Calculated properties

gas-phase ligand exchange between SiF4 and AlH3 to form SiHF3 and AlH2F / r2SCAN-D4//ωB97X-D3(BJ) (remark: not checked against measurements) / activation enthalpy at 298 K relative to the separated reactants on the singlet surface -17.3 kJ mol⁻¹
gas-phase reaction Ga(NMe2)3 → GaH(NMe2)2 + MeN=CH2 / PBE0-D3(BJ) (remark: not checked against measurements) / one-step enthalpic barrier at 298 K 184.3 kJ mol⁻¹ / entropy change from reactants to transition state at 298 K and 1 bar, one step 4 J/(mol K)
the gas-phase silylation CoCl2 + SiH4 → Co(SiH3)Cl + HCl / PW6B95-D3(BJ)//ωB97X-D3(BJ) (remark: not checked against measurements; the saddle lies below the separated products) / H(TS) − H(separated reactants) at 298 K on the quartet path 121.1 kJ mol⁻¹
gas-phase reaction GaMe2(NHEt) → GaMe2(NH2) + C2H4 / ωB97M-V//PBE0-D3(BJ) (remark: not checked against measurements; a lower saddle may have been missed) / one-step enthalpic barrier at 298 K 288.3 kJ mol⁻¹ / one-step Gibbs energy of the transition state relative to the reactants at 298 K and 1 bar 287 kJ mol⁻¹ / one-step Gibbs energy of the transition state relative to the reactants at 500 K and 1 bar 286 kJ mol⁻¹ / one-step Gibbs energy of the transition state relative to the reactants at 700 K and 1 bar 286 kJ mol⁻¹
the gas-phase reaction Si(NHMe)(NMe2)3 → SiH(NMe2)3 + HN=CH2 / CCSD(T)//PBE0-D3(BJ) (remark: not checked against measurements) / one-step enthalpic barrier at 298 K 331.7 kJ mol⁻¹
H + NbCl5 → HCl + NbCl4 (abstraction, gas phase) / PBE0-D3(BJ)//ωB97X-D3(BJ) (remark: the same calculation in ωB97M-V missed its lab check on activation energies) / activation enthalpy at 298 K relative to the separated reactants on the doublet surface 0.4 kJ mol⁻¹
reaction WF6(g) + Si2Cl6(g) → W(SiCl3)F5(g) + SiCl3F(g) / PBE0-D3(BJ)//ωB97X-D3(BJ) (remark: not checked against measurements) / activation enthalpy at 298 K relative to the separated reactants on the singlet surface 247.4 kJ mol⁻¹
gas-phase reaction Sb(NEtMe)3 → SbH(NEtMe)2 + MeN=CHMe / ωB97M-V//PBE0-D3(BJ) (remark: not checked against measurements) / one-step enthalpic barrier at 298 K 245.1 kJ mol⁻¹ / one-step Gibbs energy of the transition state relative to the reactants at 298 K and 1 bar 246 kJ mol⁻¹ / one-step Gibbs energy of the transition state relative to the reactants at 500 K and 1 bar 246 kJ mol⁻¹ / one-step Gibbs energy of the transition state relative to the reactants at 700 K and 1 bar 245 kJ mol⁻¹